Calculated properties

the reaction RhF3* → RhF2* + F* on Si-terminated MnP-type RhSi(011) (axes b < a < c) by rev-vdW-DF2 (remark: this method missed its lab check; a reactant or product has no intact minimum; further bonds break past the saddle) -> activation energy from the adsorbed reactant 0.05 eV
V_O containing one H in amorphous In_10Ga_1Zn_1O_x, charge -1, with H bonded to In at 1.97 Å, In at 2.01 Å, and 2.77 Å from the nearest O by r2SCAN (remark: a learned potential made the glass; this method's wavenumbers just missed their lab check) -> highest hydrogen mode frequency, harmonic 1176 cm-1, Bader charge on H -0.50 e
Ga(CH3CH)(C2H5)2 + H2 abstraction channel of the gas-phase H + Ga(C2H5)3 reaction by ωB97X-D3(BJ) -> C–H bond distance (reacting bond, first reactant) 1.11 Å, Mayer bond order of the reacting C-H bond in the first reactant 0.92, Hirshfeld charge of Ga in the first reactant 0.50 e, q(C) at the reaction center of reactant 1 (Hirshfeld) -0.23 e
4H-SiC (P63mc), Cl on C's site next to interstitial H, 4H polytype, charge -1, C1 but nearly Cs symmetry, local vibrational mode: the 3rd highest of 3 by PBEsol at r²SCAN's lattice -> ω_harm 1382 cm-1
freestanding 1T-PtS2 monolayer with one S vacancy by rev-vdW-DF2 (remark: such values missed their lab check) -> (1+/0) charge transition level above the VBM 0.05 eV, (1+/0) charge transition level below the CBM 1.71 eV, vacuum-referenced (+1/0) charge transition level -6.52 eV, (0/1-) charge transition level above the VBM 1.77 eV, (0/1-) charge transition level below the CBM -0.01 eV, vacuum-referenced (0/-1) charge transition level -4.79 eV
trigonal lithium niobate, point defect Si_O by HSE06 (remark: the host's gap is unsure) -> (4+/2+) charge transition level above the VBM 4.31 eV, (4+/2+) charge transition level below the CBM 0.92 eV, (2+/1+) charge transition level above the VBM 4.34 eV, (2+/1+) charge transition level below the CBM 0.89 eV, (1+/1-) charge transition level above the VBM 4.72 eV, (1+/1-) charge transition level below the CBM 0.51 eV
pristine Al(100), recoil ejection of Al from the surface, kick along the outward normal to the Al atom, which has 8 Al-Al bonds to the surface and is outermost, 1.27 nm² cell at 0 K, one trajectory after a recoil of 4.473 eV by r²SCAN molecular dynamics -> increase in potential energy at t = 83.69 fs 3.43 eV, increase in potential energy at t = 105.64 fs 3.80 eV
gas-phase dissociative electron attachment e⁻ + GaMe2(SH) → GaMe2⁻ + SH by CCSD(T)//ωB97X-D3(BJ) (remark: not checked against measurements) -> minimum energy thermochemically required for the reaction at 0 K 2.80 eV
(111) face of germanium with one hydrogen atom chemisorbed on each outermost atom, band of the bend of GeH bonded to three Ge (18 modes per cell), 1.2 nm² cell by r²SCAN+rVV10 (remark: not checked against measurements; this method's intensities are noisy on Si and Ge, and weak ones by twofold or more) -> per-cell infrared absorption intensity for light polarized normal to the surface 0.1 km/mol
I transfer from Al(Me-amd)I* to the Al/Co-terminated CoAl(110) surface to give Al(Me-amd)* and I*, Me-amd: N,N'-dimethylacetamidinate by harmonic transition-state theory on r²SCAN+rVV10//rev-vdW-DF2 (remark: the same calculation in rev-vdW-DF2 missed its lab check on barriers; the slab's lower magnetic state isn't used) -> base-10 logarithm of the per-site reverse rate constant in s⁻¹ at 300 °C and unit coverages 10.2
OH-terminated amorphous Al2O3 (7.2 OH nm⁻²), reaction [C2H5S]* + MoO2Cl2 → Cl* + [C2H5S]MoO2Cl at a full inhibitor layer of ethanethiol (bound by EtSH + OH* → C2H5S* + H2O; 4.5 per nm²), 1.11 nm² cell by r²SCAN+rVV10 (remark: one patch of a glass that a learned potential made; the slab has a lower form) -> Bader partial charge on the reacting Al atom in the transition-state structure 2.56 e, Bader partial charge on the reacting S atom in the transition-state structure -0.51 e, Bader partial charge on the reacting Mo atom in the transition-state structure 2.39 e, Bader partial charge on the reacting Cl atom in the transition-state structure -0.74 e
breaking of the Si-O bond in a cluster model of SiO2, SiF3-OSiH3, on reaction with H2SO4 in the aqueous phase, 3 further explicit waters, etchant at 1 mol/L, its parts already together, an alternative to the lowest path found, associative path by r²SCAN-D4/SMD//B3LYP-D4 (remark: this method missed its lab check) -> Gibbs free energy of activation ΔG‡ at 25 °C for the greatest climb from the reactants or any previously reached minimum 67.8 kJ mol⁻¹